First-principles data

compound  system  method  remark  result
sapphire (alumina)  missing Al atom, charge +2, spin 3/2, about C1 symmetry, nucleus: O with 4 Al at 1.86 to 1.98 Å, 2.3 Å from the atom with the most spin  HSE06  a lower, rearranged state exists; the state is in doubt  a<sub>iso</sub>(¹⁷O) -9.24 MHz; oxygen-17 anisotropic hyperfine constant b, defined by A∥ = a + 2b -7.25 MHz; ¹⁷O NQCC 3.03 MHz; electric field gradient asymmetry parameter 0.65; atomic spin population (Voronoi partitioning) 0.123 electrons; s-orbital spin population in the atom's PAW sphere 0.004 electrons
SiClBr<sub>2</sub> + Br⁺ + 2e⁻ channel in the electron ionization of gas-phase SiClBr<sub>3</sub>  -  PBE0-D3(BJ)//ωB97X-D3(BJ)  not checked against measurements  thermodynamic threshold energy at 0 K 15.48 eV